Relaxed structures from a DFT study of N on O's site next to N on O's site in La2O3 (P-3m1); on the O site with 6 La at a mean 2.73 Å and the O site with 4 La at a mean 2.39 Å

They can include metastable forms, forms that only their symmetry keeps from distorting, and reference structures, such as a clean host or a free molecule. Many lattices were held, and may come from another functional. Learned potentials proposed many of the starting structures, and made any amorphous part.

A supercell with the defect (48 La, 2 N and 70 O atoms, charge +2, net moment 2 μB), relaxed in HSE06:
120
Lattice="0 13.6321 0 11.8057 -6.816 0 0 -6.816 -12.254" pbc="T T T"
O 7.865 -0.017 -12.25
O 9.79 -10.201 -12.217
O 7.856 -6.807 -12.206
N 4.114 -6.735 -12.154
O 5.929 -3.427 -12.212
O 3.983 -0.02 -12.206
La 11.799 -11.335 -10.721
La 9.831 -7.943 -10.745
La 7.818 -4.552 -10.707
La 11.762 -4.574 -10.718
La 3.965 -4.487 -10.658
La 1.98 -1.095 -10.744
La 5.912 -1.116 -10.734
La 9.792 -1.139 -10.71
La 3.987 2.24 -10.708
La 7.92 2.271 -10.709
La 1.92 5.627 -10.686
La 5.982 -7.954 -10.644
O 1.975 -5.696 -10.126
O 9.807 -5.656 -10.083
O 0.02 -2.259 -10.123
O 7.874 -2.278 -10.066
O 11.768 -2.287 -10.097
O 3.929 -2.25 -10.081
O 9.868 1.118 -10.087
O 1.968 1.18 -10.126
O 5.949 1.16 -10.056
O 3.956 4.539 -10.108
O 7.885 -9.106 -10.039
O 5.889 -5.687 -10.012
O 9.848 -7.938 -8.328
O 11.788 -4.553 -8.308
O 0.016 -4.536 -8.334
O 3.92 -4.526 -8.274
O 7.835 -4.53 -8.251
O 1.978 -1.097 -8.309
O 5.905 -1.117 -8.298
O 9.827 -1.138 -8.284
O 3.957 2.263 -8.306
O 1.959 5.64 -8.262
O 5.919 -7.962 -8.244
O 7.929 2.28 -8.24
La 0 -2.262 -7.69
La 3.95 -2.251 -7.662
La 1.963 1.18 -7.679
La 5.885 -5.685 -7.592
La 9.803 -5.68 -7.635
La 7.855 -2.253 -7.622
La 11.773 -2.287 -7.623
La 9.89 1.119 -7.622
La 5.949 1.154 -7.619
La 3.95 4.524 -7.634
La 7.911 4.564 -7.602
La 1.953 7.925 -7.648
O 7.916 -6.828 -6.154
O 0.003 6.849 -6.187
O 9.87 -3.42 -6.125
O 1.929 -3.331 -6.114
O 5.807 -3.348 -6.08
O 0.039 -0.039 -6.114
O 3.898 -0.021 -6.078
O 7.868 -0.007 -6.12
O 1.964 3.296 -6.103
O 5.89 3.389 -6.121
O 9.983 3.502 -6.072
O 3.906 6.841 -6.133
La 1.977 -1.116 -4.852
La 9.896 -7.961 -4.579
La 3.932 -4.552 -4.622
La 7.886 -4.556 -4.61
La 11.79 -4.524 -4.622
La 5.864 -1.161 -4.575
La 9.818 -1.114 -4.62
La 3.902 2.251 -4.581
La 7.869 2.266 -4.626
La 5.912 5.649 -4.625
La 1.969 5.711 -4.613
La 0.013 9.17 -4.581
O 9.847 -5.695 -3.965
O 7.864 -2.281 -3.971
O 5.901 1.132 -3.965
O 9.85 1.162 -3.984
O 3.919 4.541 -3.972
O 7.892 4.534 -3.988
O 0.002 4.588 -3.989
O 5.922 7.93 -4.007
O 1.944 7.979 -3.968
O 3.81 -2.255 -3.818
O 1.918 1.037 -3.821
O 0.185 -2.152 -3.744
O 7.878 -4.56 -2.195
O 11.702 -4.431 -2.203
O 5.928 -1.156 -2.16
O 9.813 -1.106 -2.19
O 3.938 2.304 -2.157
O 7.876 2.272 -2.198
O 11.774 2.279 -2.168
O 5.914 5.644 -2.201
O 1.969 5.713 -2.174
O 9.81 5.664 -2.171
O 3.971 8.955 -2.21
La 5.947 1.156 -1.571
La 9.832 -5.698 -1.527
La 4.125 -2.522 -1.473
La 7.896 -2.293 -1.528
La 11.779 -2.179 -1.535
La 9.832 1.146 -1.532
La 1.841 1.435 -1.482
La 7.87 4.531 -1.531
La 3.937 4.574 -1.53
La 5.957 7.885 -1.537
La 1.94 7.979 -1.529
La 11.701 4.501 -1.39
N 3.181 -0.423 -0.58
O 0.018 -0.014 -0.163
O 1.963 10.291 -0.168
O 1.932 3.427 -0.086
O 9.891 3.452 -0.077
O 5.896 10.17 -0.076
O 11.782 0.026 -0.01
